polar orthorhombic (Pca21) ZrO2 with La on 6.25% of the cation sites and H on 3.12% of the anion sites, stress-free, one quasi-random Zr30La2O62H2 cell | r²SCAN+rVV10 | mean Bader charge of La 2.12 e | mean Bader charge of O -1.34 e
polar orthorhombic (Pca21) HfO₂ with La on 6.25% of the cation sites and compensating vacancies on 1.56% of the O sites, -2% biaxial strain relative to the polar phase's (111) plane, lowest-energy orientation for this phase, one Hf₃₀La₂O₆₃ SQS cell | r²SCAN+rVV10 | mean Bader charge of La 2.14 e | mean Bader charge of Hf 2.72 e | mean Bader charge of O -1.36 e
polar orthorhombic (Pca21) Hf₀.₂₅Zr₀.₇₅O₂ with La on 12.5% of the cation sites and compensating vacancies on 3.12% of the O sites, σ = 0, single SQS configuration, Zr₂₁Hf₇La₄O₆₂ | r²SCAN+rVV10 (remark: the polar phase is strongly distorted) | mean Bader charge of La 2.15 e | mean Bader charge of Zr 2.68 e | mean Bader charge of Hf 2.72 e | mean Bader charge of O -1.35 e